Relaxed structures from a DFT study of a Ga vacancy near the interface of HfO2 on GaAs(110)

They can include metastable forms and reference structures, such as a clean host or a free molecule. Learned potentials proposed many of the starting structures, and made any amorphous part.

A periodic cell (As48Ga47H4Hf39O78, charge -3), relaxed in r2SCAN:
216
Lattice="11.3358 0 0 0 12.0234 0 -0.0142 0.5917 27.5038" pbc="T T T"
As 7.061 0.132 0.003
Ga 8.235 2.276 0.178
As 1.231 0.111 0.31
As 6.907 4.383 0.296
Ga 2.809 2.064 0.442
As 1.281 4.064 0.419
Ga 8.701 10.395 0.541
Ga 2.663 10.166 0.597
Ga 8.505 6.187 0.668
As 1.28 8.094 0.716
As 7.338 8.342 0.66
Ga 2.615 6.039 0.815
Ga 5.819 0.197 2.212
As 9.817 2.192 2.231
Ga 0.006 0.218 2.444
As 4.259 2.13 2.423
Ga 5.628 4.185 2.434
As 4.297 10.252 2.389
Ga 11.287 4.128 2.503
As 4.298 6.22 2.515
Ga 5.691 8.251 2.531
As 9.936 6.178 2.596
As 9.954 10.243 2.596
Ga 11.318 8.214 2.819
As 7.056 0.169 4.35
Ga 8.473 2.168 4.345
As 1.441 4.193 4.441
As 7.054 4.17 4.421
Ga 2.787 10.143 4.41
As 1.411 0.196 4.457
Ga 2.849 2.173 4.461
Ga 2.777 6.303 4.497
As 7.107 8.208 4.506
Ga 8.498 6.153 4.621
Ga 8.526 10.248 4.626
As 1.333 8.228 4.795
As 9.925 2.193 6.343
Ga 5.643 0.168 6.37
Ga 5.64 4.191 6.448
Ga 11.237 4.283 6.401
As 4.212 10.207 6.435
Ga 11.223 12.123 6.449
As 4.241 2.177 6.473
As 4.239 6.198 6.493
As 10.054 6.41 6.451
Ga 5.648 8.212 6.477
As 10.078 9.979 6.469
Ga 8.477 2.187 8.328
Ga 8.553 6.189 8.344
As 1.272 8.174 8.292
As 1.435 4.217 8.357
As 7.079 4.199 8.443
Ga 2.743 10.104 8.445
Ga 8.585 10.193 8.37
As 7.099 12.175 8.353
Ga 2.778 2.169 8.454
Ga 2.782 6.297 8.503
As 7.103 8.206 8.461
As 1.386 12.179 8.456
As 9.963 2.204 10.321
Ga 0.041 4.219 10.334
Ga 5.651 12.183 10.313
Ga 5.615 4.182 10.419
As 9.924 6.2 10.421
Ga 0.129 8.145 10.419
Ga 5.649 8.234 10.428
As 4.186 10.211 10.446
As 4.218 2.157 10.466
As 4.251 6.21 10.517
As 9.99 10.136 10.471
Ga -0.001 12.19 10.493
Ga 8.49 2.268 12.235
As 7.27 12.174 12.194
As 1.509 4.173 12.327
Ga 8.399 6.212 12.325
As 7.028 4.191 12.431
As 7.021 8.224 12.457
Ga 8.582 10.11 12.451
Ga 2.748 10.198 12.471
Ga 2.899 2.13 12.561
Ga 2.97 6.151 12.636
As 1.45 8.111 12.559
As 1.363 12.222 12.616
Ga 5.678 12.095 13.923
Ga 11.319 4.481 14.149
As 10.013 2.314 14.213
As 9.668 6.235 14.411
Ga 11.194 8.188 14.405
As 4.147 10.231 14.42
Ga 5.7 4.155 14.511
Ga 5.654 8.246 14.511
As 4.34 2.056 14.567
Ga 11.149 12.207 14.598
As 9.8 10.181 14.688
As 4.299 6.174 14.779
H 8.96 2.346 15.303
O 1.136 5.005 15.469
O 6.507 11.692 15.595
H 6.583 8.482 15.75
O 7.038 4.125 15.964
O 0.417 8.003 16.337
O 0.097 0.719 16.522
Hf 4.38 11.942 16.598
Hf 8.345 5.608 16.724
Hf 1.577 6.249 16.816
O 8.672 7.911 17.221
O 9.094 3.824 17.306
Hf 10.254 9.078 17.313
O 6.55 6.305 17.434
Hf 7.239 11.612 17.382
O 3.099 1.197 17.482
O 5.874 1.203 17.47
O 2.745 10.761 17.482
Hf 10.41 2.325 17.621
Hf 6.939 2.873 17.621
O 3.247 7.502 17.637
O 8.547 1.316 17.706
O 2.904 4.925 17.723
O 5.387 10.521 17.769
O 8.99 10.669 17.828
O 5.108 3.787 17.853
Hf 4.65 5.958 17.994
O 0.272 5.551 18.081
Hf 1.311 12.196 18.061
O 1.095 2.48 18.206
Hf 3.228 3.031 18.388
Hf 3.722 9.308 18.475
O 8.735 5.956 18.741
O 0.088 10.429 18.672
Hf 7.439 7.574 18.925
O 10.826 0.948 19.135
O 10.633 7.954 19.062
O 5.295 7.769 19.226
O 7.255 11.803 19.497
Hf 9.331 11.716 19.603
O 7.173 3.235 19.662
O 10.433 3.479 19.686
Hf 10.559 5.95 19.651
O 2.167 9.082 19.865
O 7.7 9.283 19.884
O 1.945 0.682 19.99
O 4.365 2.149 20.044
O 4.94 5.239 19.977
O 2.275 3.753 20.062
O 4.223 10.37 20.217
Hf 0.731 2.423 20.435
Hf 0.174 9.166 20.373
Hf 6.295 10.484 20.658
O 7.266 6.83 20.83
Hf 8.793 3.408 20.938
O 8.938 1.264 20.975
Hf 5.547 3.463 20.977
O 0.683 6.398 21.05
O 10.141 10.614 21.085
Hf 3.502 0.602 21.247
O 9.419 5.3 21.24
Hf 5.275 6.798 21.265
O 3.301 7.072 21.447
Hf 2.272 5.176 21.568
O 5.43 12.103 21.626
O 10.057 8.05 21.693
Hf 3.136 9.169 21.747
O 5.303 8.829 21.88
O 0.172 1.289 22.083
O 0.891 3.709 22.11
O 7.234 4.343 22.129
O 4.122 4.295 22.247
O 1.151 8.924 22.232
O 7.55 10.866 22.342
O 2.901 1.884 22.576
Hf 8.186 6.272 22.595
O 3.056 11.066 22.562
O 5.933 2.318 22.704
Hf 9.21 9.58 22.755
Hf 9.678 0.892 22.867
O 9.339 2.994 22.855
Hf 0.212 7.259 23.087
O 5.884 6.508 23.182
O 7.748 8.278 23.347
O 1.794 5.895 23.388
Hf 6.264 12.28 23.418
O 10.001 6.061 23.63
Hf 0.942 2.433 23.752
O 10.037 11.149 23.803
Hf 5.795 8.643 23.927
O 3.539 8.827 23.947
O 7.924 1.142 24.047
Hf 4.238 3.049 23.968
Hf 7.636 3.19 24.042
O 10.273 8.61 24.191
O 5.547 10.603 24.299
O 4.589 0.958 24.487
O 7.823 5.34 24.497
O 10.715 1.454 24.613
Hf 3.404 11.385 24.563
O 1.727 12.465 24.657
O 2.432 3.228 24.82
O 4.029 5.038 24.806
O 0.189 4.227 24.881
O 5.939 3.523 25.015
Hf 5.84 5.675 25.242
O 0.893 7.285 25.167
Hf 2.048 5.261 25.311
O 0.974 9.899 25.312
Hf 9.836 5.102 25.407
Hf 11.316 11.682 25.426
O 5.694 7.616 25.572
Hf 2.55 8.55 25.705
O 8.835 3.385 25.782
Hf 10.736 8.594 26.12
O 3.434 10.331 26.307
O 3.125 6.772 26.416
O 9.744 6.811 26.567
O 10.022 10.447 26.6
H 3.845 2.642 26.777
H 6.431 8.943 26.963

A periodic cell (As48Ga47H4Hf39O78, charge -2, net moment 1 μB), relaxed in r2SCAN:
216
Lattice="11.3358 0 0 0 12.0234 0 -0.0142 0.5917 27.5038" pbc="T T T"
Ga 8.226 2.279 0.15
As 1.239 0.107 0.306
As 6.9 4.385 0.292
Ga 2.823 2.053 0.436
As 1.305 4.052 0.422
Ga 8.702 10.386 0.514
Ga 2.666 10.157 0.585
Ga 8.511 6.177 0.656
As 1.286 8.087 0.711
As 7.342 8.332 0.652
Ga 2.625 6.035 0.805
Ga 5.836 0.186 2.202
As 9.822 2.193 2.212
Ga 0.01 0.226 2.427
As 4.279 2.127 2.42
Ga 5.635 4.187 2.427
As 4.306 10.247 2.377
Ga 11.3 4.122 2.486
As 4.293 6.223 2.523
Ga 5.695 8.244 2.513
As 9.947 6.17 2.585
As 9.976 10.236 2.564
Ga 11.332 8.201 2.797
As 7.077 0.161 4.349
Ga 8.495 2.16 4.322
As 1.441 0.205 4.429
As 1.453 4.2 4.431
As 7.061 4.157 4.417
Ga 2.806 10.142 4.393
Ga 2.879 2.183 4.451
Ga 2.773 6.313 4.503
As 7.108 8.18 4.495
Ga 8.52 10.199 4.537
Ga 8.513 6.131 4.603
As 1.316 8.258 4.797
As 9.93 2.198 6.333
Ga 5.661 0.154 6.364
Ga 11.33 0.156 6.442
Ga 5.652 4.189 6.441
Ga 11.274 4.283 6.393
As 10.05 6.403 6.446
As 4.22 10.207 6.426
As 4.26 2.175 6.468
As 4.244 6.207 6.487
Ga 5.659 8.217 6.471
As 10.005 10.129 6.475
Ga 8.498 2.182 8.329
As 1.259 8.205 8.288
As 7.123 12.168 8.339
As 1.445 4.223 8.355
As 7.083 4.191 8.436
Ga 8.567 6.172 8.35
Ga 2.764 10.108 8.444
Ga 2.808 2.18 8.453
Ga 2.777 6.306 8.484
As 7.102 8.183 8.462
Ga 8.578 10.15 8.458
As 1.416 12.191 8.471
As 9.97 2.21 10.318
Ga 0.052 4.221 10.337
Ga 5.671 12.175 10.312
Ga 5.616 4.187 10.412
As 9.934 6.2 10.42
Ga 0.143 8.139 10.434
Ga 5.65 8.23 10.435
As 4.195 10.211 10.444
As 4.236 2.156 10.46
As 4.24 6.217 10.5
As 10.009 10.137 10.498
Ga 0.008 12.2 10.501
Ga 8.49 2.275 12.23
As 7.276 12.179 12.193
As 1.52 4.172 12.32
Ga 8.404 6.214 12.324
As 7.026 4.199 12.42
As 7.025 8.225 12.453
Ga 8.579 10.114 12.469
Ga 2.752 10.2 12.472
Ga 2.909 2.128 12.559
Ga 2.976 6.149 12.635
As 1.458 8.111 12.561
As 1.368 12.225 12.614
Ga 5.679 12.098 13.921
Ga 11.326 4.483 14.141
As 10.013 2.321 14.197
As 9.673 6.235 14.402
Ga 11.193 8.188 14.404
As 4.154 10.232 14.413
Ga 5.701 4.159 14.507
Ga 5.655 8.247 14.507
As 4.344 2.061 14.56
Ga 11.144 12.215 14.6
As 9.803 10.185 14.682
As 4.301 6.178 14.765
H 8.965 2.36 15.291
O 1.142 5.015 15.454
O 6.507 11.693 15.588
H 6.59 8.481 15.738
O 7.035 4.128 15.953
O 0.414 8.007 16.325
O 0.094 0.725 16.512
Hf 4.379 11.943 16.598
Hf 8.342 5.614 16.72
Hf 1.575 6.251 16.813
O 8.671 7.908 17.212
O 9.089 3.827 17.298
Hf 10.252 9.077 17.313
O 6.545 6.307 17.426
Hf 7.24 11.616 17.376
O 3.095 1.199 17.472
O 5.87 1.205 17.463
O 2.743 10.762 17.475
Hf 10.405 2.331 17.624
Hf 6.937 2.875 17.614
O 3.246 7.501 17.628
O 8.543 1.319 17.694
O 2.901 4.926 17.715
O 5.105 3.789 17.847
O 5.386 10.522 17.764
O 8.989 10.669 17.818
Hf 4.648 5.957 17.994
O 0.263 5.548 18.067
Hf 1.307 12.198 18.054
O 1.093 2.479 18.201
Hf 3.224 3.031 18.382
Hf 3.719 9.307 18.469
O 8.73 5.957 18.735
O 0.086 10.429 18.666
Hf 7.435 7.577 18.92
O 10.822 0.946 19.129
O 10.632 7.953 19.055
O 5.291 7.769 19.222
O 7.255 11.805 19.49
Hf 10.557 5.948 19.643
Hf 9.33 11.712 19.599
O 7.171 3.234 19.654
O 10.43 3.475 19.677
O 2.165 9.079 19.858
O 7.7 9.285 19.877
O 1.942 0.681 19.983
O 4.361 2.149 20.037
O 4.936 5.238 19.973
O 2.27 3.753 20.055
O 4.219 10.373 20.212
Hf 0.729 2.421 20.432
Hf 0.173 9.165 20.367
Hf 6.292 10.486 20.649
O 7.264 6.831 20.824
Hf 8.79 3.405 20.931
O 8.938 1.262 20.971
Hf 5.544 3.462 20.968
O 0.681 6.397 21.042
O 10.14 10.612 21.081
Hf 3.501 0.598 21.24
O 9.418 5.297 21.232
Hf 5.273 6.799 21.259
O 3.299 7.071 21.443
Hf 2.271 5.174 21.56
O 5.431 12.106 21.618
O 10.055 8.047 21.686
Hf 3.135 9.168 21.74
O 5.301 8.83 21.874
O 0.171 1.288 22.08
O 0.892 3.706 22.107
O 7.23 4.344 22.12
O 4.12 4.291 22.24
O 1.15 8.924 22.227
O 7.548 10.864 22.336
O 2.9 1.88 22.573
Hf 8.186 6.271 22.585
O 3.058 11.065 22.56
O 5.937 2.319 22.702
Hf 9.209 9.579 22.747
Hf 9.676 0.894 22.864
O 9.335 2.995 22.852
Hf 0.211 7.256 23.076
O 5.882 6.508 23.177
O 7.748 8.275 23.34
O 1.79 5.893 23.381
Hf 6.265 12.278 23.41
O 10 6.058 23.621
Hf 0.944 2.429 23.747
O 10.038 11.147 23.798
Hf 5.799 8.646 23.917
O 3.539 8.823 23.939
O 7.922 1.141 24.045
Hf 4.235 3.048 23.96
Hf 7.623 3.189 24.025
O 10.27 8.607 24.185
O 5.547 10.604 24.295
O 4.592 0.958 24.483
O 7.82 5.336 24.487
O 10.716 1.453 24.61
Hf 3.409 11.386 24.557
O 1.727 12.46 24.656
O 2.432 3.223 24.823
O 4.023 5.04 24.793
O 0.188 4.226 24.883
O 5.934 3.527 25.012
Hf 5.834 5.679 25.224
O 0.893 7.282 25.163
Hf 2.045 5.258 25.3
O 0.972 9.891 25.314
Hf 9.83 5.098 25.393
Hf 11.315 11.679 25.413
O 5.693 7.619 25.565
Hf 2.554 8.546 25.688
O 8.826 3.383 25.782
Hf 10.738 8.587 26.107
O 3.432 10.326 26.302
O 3.126 6.77 26.412
O 9.747 6.8 26.563
O 10.019 10.441 26.595
H 3.863 2.625 26.779
H 6.435 8.923 26.955
As 7.048 0.718 27.5

A periodic cell (As48Ga47H4Hf39O78, charge -1), relaxed in r2SCAN:
216
Lattice="11.3358 0 0 0 12.0234 0 -0.0142 0.5917 27.5038" pbc="T T T"
Ga 8.172 2.255 0.12
As 1.231 0.098 0.303
As 6.799 4.341 0.284
Ga 2.82 2.04 0.434
As 1.307 4.028 0.425
Ga 8.687 10.346 0.531
Ga 8.408 6.132 0.571
Ga 2.607 10.132 0.599
As 7.282 8.307 0.656
Ga 2.597 6.025 0.829
As 1.239 8.07 0.803
Ga 5.866 0.205 2.192
As 9.778 2.125 2.19
As 4.327 10.232 2.343
Ga 11.31 0.16 2.387
As 4.291 2.107 2.405
Ga 11.264 4.031 2.441
As 9.882 6.069 2.448
Ga 5.59 4.212 2.456
As 4.199 6.231 2.612
Ga 5.685 8.196 2.557
As 9.947 10.177 2.597
Ga 11.211 8.074 2.87
Ga 8.489 2.156 4.317
As 7.064 0.166 4.35
Ga 2.932 2.099 4.442
As 1.458 4.028 4.363
As 7.069 4.161 4.42
Ga 8.502 6.141 4.444
Ga 3.1 10.573 4.426
As 1.353 0.189 4.452
As 7.144 8.206 4.496
Ga 2.607 6.192 4.596
Ga 8.543 10.266 4.617
As 0.765 7.824 5.165
As 10.216 6.292 6.206
As 9.931 2.175 6.332
Ga 5.698 0.191 6.392
Ga 0.061 4.133 6.356
Ga 5.672 4.21 6.446
Ga 5.684 8.155 6.446
As 4.278 2.179 6.479
As 4.221 6.184 6.493
As 10.052 10.018 6.493
As 4.263 10.182 6.496
Ga 11.248 12.119 6.512
Ga 8.518 2.232 8.34
As 1.316 8.178 8.35
As 7.127 0.205 8.382
As 1.488 4.223 8.358
As 7.2 4.304 8.377
Ga 8.687 6.359 8.359
As 7.132 8.268 8.434
Ga 8.606 10.26 8.411
Ga 2.833 2.18 8.471
Ga 2.834 6.309 8.539
Ga 2.745 10.124 8.492
As 1.42 12.204 8.48
As 9.992 2.226 10.322
Ga 0.082 4.223 10.329
Ga 5.679 12.219 10.34
Ga 5.704 4.241 10.393
As 10 6.234 10.424
Ga 5.687 8.25 10.437
As 4.228 10.233 10.448
As 4.285 2.212 10.454
As 4.297 6.23 10.526
Ga 0.174 8.19 10.473
As 10.019 10.166 10.486
Ga 0.03 12.216 10.522
Ga 8.522 2.291 12.243
As 7.296 12.202 12.206
As 1.542 4.202 12.313
Ga 8.421 6.239 12.317
As 7.067 4.215 12.42
As 7.057 8.253 12.449
Ga 8.609 10.143 12.471
Ga 2.778 10.224 12.481
Ga 2.941 2.17 12.556
As 1.489 8.136 12.581
As 1.405 12.254 12.615
Ga 3.006 6.17 12.652
Ga 5.694 12.121 13.931
Ga 0.011 4.511 14.135
As 10.049 2.344 14.2
As 9.688 6.254 14.395
Ga 11.208 8.207 14.413
As 4.178 10.246 14.414
Ga 5.719 4.175 14.503
Ga 5.681 8.264 14.505
As 4.359 2.084 14.561
Ga 11.167 12.234 14.604
As 9.825 10.206 14.681
As 4.332 6.195 14.77
H 9.002 2.389 15.296
O 1.171 5.057 15.434
O 6.509 11.707 15.599
H 6.625 8.498 15.729
O 7.04 4.136 15.952
O 0.413 8.022 16.335
O 0.091 0.731 16.518
Hf 4.378 11.949 16.609
Hf 8.343 5.624 16.722
Hf 1.565 6.264 16.828
O 8.67 7.906 17.212
O 9.084 3.834 17.304
Hf 10.248 9.079 17.325
O 6.542 6.309 17.43
Hf 7.239 11.627 17.387
O 3.087 1.205 17.472
O 5.86 1.211 17.476
O 2.735 10.765 17.479
Hf 10.397 2.336 17.632
Hf 6.929 2.883 17.615
O 3.238 7.505 17.632
O 8.535 1.326 17.691
O 2.891 4.931 17.72
O 5.097 3.794 17.848
O 5.378 10.528 17.775
O 8.982 10.669 17.82
Hf 4.642 5.958 17.993
O 0.238 5.54 18.054
Hf 1.301 12.203 18.059
O 1.086 2.478 18.211
Hf 3.213 3.036 18.387
Hf 3.707 9.312 18.474
O 8.722 5.96 18.74
O 0.067 10.431 18.686
Hf 7.43 7.578 18.923
O 10.813 0.948 19.134
O 10.628 7.946 19.062
O 5.283 7.772 19.228
O 7.256 11.803 19.499
Hf 10.547 5.936 19.645
Hf 9.333 11.701 19.606
O 7.16 3.231 19.657
O 10.422 3.473 19.684
O 2.153 9.077 19.868
O 7.696 9.283 19.885
O 1.932 0.677 19.992
O 4.344 2.146 20.045
O 4.919 5.237 19.978
O 2.254 3.757 20.061
O 4.204 10.373 20.218
Hf 0.72 2.416 20.44
Hf 0.16 9.158 20.379
Hf 6.281 10.485 20.647
O 7.251 6.829 20.826
Hf 8.779 3.394 20.933
O 8.931 1.255 20.979
Hf 5.529 3.461 20.968
O 0.665 6.392 21.05
O 10.128 10.606 21.097
Hf 3.49 0.59 21.246
O 9.401 5.288 21.231
Hf 5.258 6.805 21.253
O 3.285 7.068 21.458
Hf 2.257 5.17 21.57
O 5.422 12.101 21.621
O 10.041 8.041 21.697
Hf 3.118 9.165 21.745
O 5.281 8.832 21.886
O 0.155 1.281 22.089
O 0.882 3.698 22.12
O 7.214 4.332 22.119
O 4.1 4.274 22.246
O 1.135 8.919 22.242
O 7.53 10.849 22.347
O 2.879 1.867 22.584
Hf 8.17 6.26 22.582
O 3.054 11.058 22.573
O 5.923 2.309 22.708
Hf 9.192 9.57 22.755
Hf 9.661 0.887 22.872
O 9.318 2.988 22.863
Hf 0.194 7.251 23.085
O 5.863 6.501 23.174
O 1.769 5.893 23.394
O 7.736 8.262 23.351
Hf 6.249 12.262 23.416
O 9.984 6.047 23.617
Hf 0.93 2.415 23.752
O 10.025 11.136 23.81
Hf 5.794 8.637 23.921
Hf 4.209 3.032 23.96
Hf 7.585 3.176 24.008
O 3.513 8.828 23.967
O 7.903 1.131 24.051
O 10.253 8.597 24.201
O 5.534 10.591 24.316
O 4.573 0.941 24.487
O 7.797 5.317 24.48
O 10.704 1.439 24.624
Hf 3.403 11.36 24.572
O 1.708 12.418 24.67
O 2.414 3.204 24.84
O 3.991 5.036 24.789
O 0.171 4.21 24.889
O 5.905 3.517 25.011
Hf 5.803 5.667 25.206
O 0.872 7.265 25.196
Hf 2.02 5.244 25.305
Hf 9.801 5.075 25.376
O 0.947 9.859 25.372
Hf 11.292 11.659 25.419
O 5.668 7.605 25.566
Hf 2.543 8.527 25.704
O 8.787 3.37 25.795
Hf 10.712 8.564 26.121
O 3.403 10.304 26.34
O 3.103 6.757 26.447
O 9.692 6.774 26.538
O 9.988 10.417 26.61
H 3.861 2.59 26.783
H 6.347 8.939 26.981
As 7.032 0.671 27.49

A periodic cell (As48Ga47H4Hf39O78, charge -1), relaxed in r2SCAN:
216
Lattice="11.3358 0 0 0 12.0234 0 -0.0142 0.5917 27.5038" pbc="T T T"
As 7.068 0.115 0.01
Ga 8.22 2.274 0.139
As 1.246 0.1 0.315
As 6.901 4.381 0.299
Ga 2.836 2.036 0.445
As 1.333 4.039 0.44
Ga 8.71 10.372 0.515
Ga 2.669 10.148 0.587
Ga 8.519 6.164 0.663
As 1.29 8.079 0.723
As 7.351 8.32 0.661
Ga 2.635 6.032 0.807
Ga 5.856 0.167 2.21
As 9.826 2.187 2.21
Ga 0.018 0.22 2.43
As 4.296 2.117 2.433
Ga 5.645 4.178 2.429
As 4.314 10.241 2.382
Ga 11.311 4.111 2.48
As 4.304 6.222 2.528
Ga 5.709 8.238 2.517
As 9.959 6.16 2.594
As 9.987 10.228 2.572
Ga 0.011 8.188 2.799
Ga 8.511 2.149 4.316
As 7.102 0.149 4.365
As 1.448 0.209 4.437
As 1.46 4.201 4.433
As 7.067 4.152 4.424
Ga 2.816 10.137 4.389
Ga 2.893 2.178 4.45
Ga 2.78 6.307 4.493
As 7.121 8.175 4.506
Ga 8.531 6.119 4.606
Ga 8.558 10.169 4.551
As 1.316 8.266 4.817
As 9.928 2.201 6.338
Ga 5.676 0.148 6.365
Ga 0.015 0.153 6.45
Ga 5.663 4.179 6.441
Ga 11.289 4.269 6.389
As 4.226 10.211 6.426
As 4.266 2.176 6.473
As 4.246 6.217 6.483
As 10.057 6.398 6.459
Ga 5.673 8.219 6.477
As 10.04 10.122 6.508
Ga 8.506 2.181 8.336
As 1.261 8.23 8.315
As 7.128 12.174 8.339
As 1.439 4.225 8.359
As 7.08 4.197 8.441
Ga 8.574 6.17 8.359
Ga 2.773 10.13 8.443
As 1.419 0.189 8.485
Ga 2.824 2.184 8.461
Ga 2.778 6.285 8.464
As 7.106 8.189 8.469
Ga 8.592 10.145 8.477
As 9.967 2.219 10.323
Ga 0.052 4.226 10.349
Ga 5.676 12.176 10.32
Ga 5.61 4.192 10.413
As 9.93 6.207 10.427
Ga 5.648 8.233 10.438
As 4.189 10.217 10.45
As 4.237 2.163 10.465
As 4.223 6.234 10.492
Ga 0.132 8.148 10.457
As 10.002 10.152 10.516
Ga 0.012 12.207 10.52
Ga 8.481 2.286 12.234
As 7.269 12.189 12.199
As 1.516 4.177 12.322
Ga 8.398 6.223 12.331
As 7.015 4.215 12.42
As 7.017 8.235 12.456
Ga 8.569 10.123 12.491
Ga 2.745 10.207 12.484
Ga 2.909 2.135 12.572
Ga 2.969 6.154 12.639
As 1.451 8.121 12.569
As 1.364 12.235 12.628
Ga 5.671 12.107 13.931
Ga 11.319 4.493 14.144
As 10.003 2.333 14.194
As 9.664 6.242 14.404
Ga 11.181 8.195 14.415
As 4.151 10.238 14.414
Ga 5.693 4.169 14.515
Ga 5.645 8.249 14.509
As 4.34 2.071 14.565
Ga 11.128 12.226 14.614
As 9.792 10.193 14.686
As 4.289 6.187 14.757
H 8.96 2.377 15.293
O 1.142 5.036 15.444
O 6.495 11.696 15.594
H 6.586 8.48 15.736
O 7.023 4.135 15.954
O 0.402 8.016 16.325
O 0.08 0.733 16.514
Hf 4.37 11.943 16.613
Hf 8.33 5.623 16.729
Hf 1.564 6.257 16.822
O 8.661 7.906 17.215
O 9.073 3.832 17.302
Hf 10.242 9.076 17.327
O 6.531 6.31 17.432
Hf 7.234 11.623 17.383
O 3.083 1.203 17.473
O 5.858 1.208 17.469
O 2.734 10.765 17.482
Hf 10.392 2.339 17.64
Hf 6.926 2.88 17.619
O 3.236 7.502 17.634
O 8.531 1.324 17.693
O 2.89 4.928 17.716
O 5.376 10.525 17.771
O 8.981 10.671 17.82
O 5.094 3.793 17.853
Hf 4.638 5.957 18.01
O 0.244 5.546 18.061
Hf 1.296 12.202 18.06
O 1.082 2.478 18.208
Hf 3.212 3.033 18.387
Hf 3.708 9.308 18.477
O 8.719 5.96 18.743
O 0.073 10.43 18.675
Hf 7.424 7.579 18.93
O 10.811 0.945 19.134
O 10.625 7.952 19.06
O 5.281 7.771 19.232
O 7.249 11.805 19.493
Hf 10.548 5.946 19.647
Hf 9.323 11.707 19.608
O 7.161 3.234 19.659
O 10.42 3.474 19.681
O 2.156 9.079 19.865
O 7.696 9.288 19.882
O 1.933 0.682 19.988
O 4.349 2.149 20.042
O 4.924 5.239 19.981
O 2.257 3.755 20.059
O 4.209 10.374 20.219
Hf 0.72 2.419 20.441
Hf 0.166 9.164 20.376
Hf 6.283 10.487 20.653
O 7.254 6.832 20.831
Hf 8.78 3.403 20.937
O 8.931 1.26 20.979
Hf 5.534 3.46 20.972
O 0.672 6.395 21.046
O 10.134 10.611 21.091
Hf 3.493 0.596 21.245
O 9.41 5.294 21.235
Hf 5.263 6.8 21.269
O 3.29 7.071 21.452
Hf 2.263 5.173 21.566
O 5.425 12.109 21.62
O 10.047 8.046 21.693
Hf 3.127 9.169 21.746
O 5.294 8.831 21.881
O 0.164 1.286 22.09
O 0.886 3.703 22.117
O 7.222 4.344 22.124
O 4.111 4.288 22.246
O 1.142 8.924 22.236
O 7.54 10.861 22.342
O 2.894 1.876 22.583
Hf 8.18 6.269 22.588
O 3.054 11.065 22.57
O 5.933 2.32 22.709
Hf 9.201 9.578 22.754
Hf 9.669 0.895 22.872
O 9.326 2.994 22.86
Hf 0.204 7.255 23.079
O 5.873 6.507 23.187
O 7.743 8.273 23.346
O 1.781 5.892 23.388
Hf 6.26 12.277 23.413
O 9.995 6.056 23.625
Hf 0.941 2.425 23.755
O 10.033 11.146 23.808
Hf 5.797 8.649 23.923
O 3.535 8.821 23.945
Hf 4.227 3.047 23.966
Hf 7.608 3.188 24.024
O 7.914 1.141 24.054
O 10.261 8.603 24.195
O 5.541 10.605 24.304
O 4.589 0.959 24.491
O 7.813 5.333 24.491
O 10.711 1.452 24.62
Hf 3.409 11.387 24.564
O 1.721 12.454 24.668
O 2.427 3.22 24.836
O 4.014 5.042 24.793
O 0.183 4.225 24.899
O 5.925 3.53 25.021
Hf 5.824 5.682 25.22
O 0.889 7.279 25.173
Hf 2.039 5.256 25.304
O 0.967 9.884 25.328
Hf 9.819 5.094 25.392
Hf 11.309 11.675 25.415
O 5.688 7.622 25.572
Hf 2.554 8.542 25.687
O 8.816 3.378 25.791
Hf 10.737 8.579 26.11
O 3.428 10.322 26.31
O 3.123 6.768 26.42
O 9.748 6.787 26.576
O 10.019 10.436 26.608
H 3.878 2.607 26.791
H 6.441 8.892 26.967
